DFT results

## gas-phase reaction SiH2(NHtBu)2 + HF → SiHF(NHtBu)2 + H2
r²SCAN-D4//PBE0-D3(BJ) results
remark: not checked against measurements; the barrier from the reactants' complex may be much higher
one-step enthalpic barrier at 298 K, measured from the isolated reactants: 86.4 kJ mol⁻¹

## the gas-phase reaction Ge(NEtMe)2 → GeH(NEtMe) + MeN=CHMe
CCSD(T)//PBE0-D3(BJ) results
remark: not checked against measurements
single-step barrier height in enthalpy at 298 K: 153.2 kJ mol⁻¹

## the gas-phase protolysis SiCl4 + HN(CH3)2 → SiCl3N(CH3)2 + HCl
ωB97M-V//ωB97X-D3(BJ) results
remark: this method missed its lab check on activation energies
enthalpy barrier at 298 K with respect to the free reactants on the singlet potential energy surface: 30.5 kJ mol⁻¹

## the gas-phase ligand exchange ZrCl4 + SiH2Cl2 → ZrHCl3 + SiHCl3
r²SCAN-D4//ωB97X-D3(BJ) results
remark: not checked against measurements; the saddle lies below the separated products; a lower saddle may exist
enthalpy barrier at 298 K with respect to the free reactants on the singlet potential energy surface: 96.0 kJ mol⁻¹

## gas-phase reaction SnH3(NH2) → SnH2 + NH3
ωB97M-V//PBE0-D3(BJ) results
remark: not checked against measurements
single-step barrier height in enthalpy at 298 K: 209.1 kJ mol⁻¹
Gibbs free energy of activation at 298 K and 1 bar (one step): 208 kJ mol⁻¹
Gibbs free energy of activation at 500 K and 1 bar (one step): 208 kJ mol⁻¹
Gibbs free energy of activation at 700 K and 1 bar (one step): 208 kJ mol⁻¹

## gas-phase reaction CH3F → CHF + H2
ωB97M(2)//ωB97M-V results
remark: the same calculation in ωB97M-V missed its lab check on main-group barriers
activation enthalpy of an individual reaction step at 298 K: 407.1 kJ mol⁻¹

## the gas-phase reaction Al(N(CH3)2)2(CH3) → AlH(N(CH3)2)(CH3) + CH3NCH2
optB88-vdW//PBE0-D3(BJ) results
remark: the same calculation in ωB97M-V missed its lab check on main-group barriers; the saddle lies below the separated products
activation enthalpy of an individual reaction step at 298 K: 152.9 kJ mol⁻¹

## gas-phase reaction Mo((CH3)3CN)2Cl2 → Mo((CH3)3CN)(NH)Cl2 + CH3C(CH2)CH3
optB88-vdW//PBE0-D3(BJ) results
remark: the same calculation in ωB97M-V missed its lab check on main-group barriers
activation enthalpy of an individual reaction step at 298 K: 213.7 kJ mol⁻¹

## gas-phase reaction Co(Me-amd)2 → CoH(Me-amd) + CH3NC(CH3)NCH2, Me-amd: N,N'-dimethylacetamidinate
optB88-vdW//ωB97M-V results
remark: the same calculation in ωB97M-V missed its lab check on main-group barriers; the saddle lies below the separated products; a ground state's spin is unsure; a bond opens before this saddle, over an unknown barrier
activation enthalpy of an individual reaction step at 298 K: 131.7 kJ mol⁻¹

## gas-phase reaction ZrEt4 + H2O → ZrEt3(OH) + C2H6
ωB97M-V//PBE0-D3(BJ) results
remark: not checked against measurements; the reactants first form a complex; the barrier from the reactants' complex may be much higher
one-step enthalpic barrier at 298 K, measured from the isolated reactants: -26.2 kJ mol⁻¹
ΔG‡ (298 K, 1 bar), one step, relative to separated reactants: 28 kJ mol⁻¹
ΔG‡ (500 K, 1 bar), one step, relative to separated reactants: 63 kJ mol⁻¹
ΔG‡ (700 K, 1 bar), one step, relative to separated reactants: 97 kJ mol⁻¹

## gas-phase reaction Al(CH3CH(CH2)CH3)2Cp → Al(CH3CH(CH2)CH3)(CH3)Cp + CH3CHCH2
CCSD(T)//PBE0-D3(BJ) results
remark: the same calculation in ωB97M-V missed its lab check on main-group barriers; a bond opens before this saddle, over an unknown barrier
activation enthalpy of an individual reaction step at 298 K: 181.6 kJ mol⁻¹

## gas-phase reaction Si(OMe)3(OEt) → SiH(OMe)3 + MeCHO
r²SCAN-D4//PBE0-D3(BJ) results
remark: not checked against measurements
single-step barrier height in enthalpy at 298 K: 286.0 kJ mol⁻¹